| Compound | Symmetry | System | Theory | Remark | Result |
|---|---|---|---|---|---|
| Nb5Te2 | I4/mmm | - | r2SCAN+D3(BJ) | - | min. optical phonon freq. at Γ (imag. as negative) 13.06 cm-1 |
| B2 PdCu | Pm-3m | - | r2SCAN | - | C44 98.10 GPa; polycrystalline Poisson's ratio ν (Hill average) 0.366 |
| monoclinic HgSnAs2 | Cm | - | PBEsol | - | V/N 28.5 Å³ per atom |
| trigonal TiReSe4 | P-3m1 | keeping the TiReS4 lattice | rev-vdW-DF2 | doubtful: the average over energy may be far from the value at the Fermi level itself, and can even change the other way | density of states N(E) averaged over approximately EF ± 0.4 eV 0.709 states/eV per atom |